Simulation summary

Ta₂O₅ [I4/mmm] / DFT-LDA (remark: doubtful: it includes the strain energy of another functional's geometry) / energy per atom referenced to the Cm structure: 169.7 meV atom⁻¹
B₂NP [P6̄m2] / GFN1-xTB (tight binding) (remark: doubtful) / average electron effective mass: 0.20 m_0
NbPtS2Se2 [P2/m] / PBE+D3(BJ) / calculated E_gap: 0.00 eV
L12 Ni₃Ge, at 8 GPa / DFT (PBE) / lowest optical-branch frequency at the BZ center (negative for an imaginary mode): 174.9 cm-1
Ge / DFT (PBE) / bulk modulus K: 59 GPa; vs observed: bulk modulus = 77 GPa (298 K)
TiSnSr₂O₆ [I4/m] / WC / calculated E_gap: 3.04 eV
TlNaTe₂ [I4̄m2] / r2SCAN meta-GGA (remark: doubtful) / DOS within ~0.2 eV of EF: 0.336 states/eV per atom / average vF: 9.827 10⁵ m/s
Zn₅Cd₃S₅Se₃ [Cm], +0.8% [010] uniaxial strain / DFT (PBE) / distance from Cd to its farthest first-shell neighbor: 2.645 Å / average strain perpendicular to the loading direction: -0.234 %
ilmenite-type SnMnO₃ / AM05 / magnetization M: 0.00 μB per atom
FeCo2Ni3 [P2/m], +1% biaxial strain in the (001) plane / DFT-LDA / calculated E_gap: 0.00 eV
AlB₅N₆ [Amm2], at 1.5 GPa / GFN1-xTB (tight binding) / volume: 9.8 Å³ per atom
TiNbMoSi6 [P2], +2.25% biaxial strain in the (001) plane / LAK / DOS within ~0.2 eV of EF: 0.290 states/eV per atom
SnMgO₂ [P3m1], constrained to the MgZnO₂ lattice / DFT (PBE) / DOS within ~0.4 eV of EF: 0.075 states/eV per atom
TaLi₂SbO₆ [R3] / TPSS (remark: doubtful: it includes the strain energy of another functional's geometry) / E_f: -2.23 eV per atom
B1 ZnO, (111)-plane biaxial strain: -2% / PBE0@PBE / calculated minimum direct band gap: 4.173 eV; vs observed: unstrained ZnO (wurtzite, P63mc): band gap = 3.37 eV
ScZr3Si4 [Imm2], +3% biaxial strain in the (001) plane / MACE-MPA-0 (machine-learned potential) / strain energy: 29.40 meV atom⁻¹ / mean in-plane stress (negative in compression): 8.194 GPa